Computed values

Within RPBE ΔSCF on r²SCAN+rVV10 geometries, a surface Ru atom (bonded to 3 H and 9 Ru, and to Si of the adsorbate; 0.1 Å above the adsorbate-free surface's top heavy atom) beside intact adsorbed SiH3(NMe2) on H/Ru(0001) (1 ML, fcc hollow) (coverage 0.99 per nm²) (remark: its lab check passed, but had no case like this) is found to have an E_B(Ru 3d5/2) (E_F = 0, calibrated to one experimental line) of 279.78 eV and a ΔE_B(Ru 3d5/2) relative to the substrate line of -0.21 eV.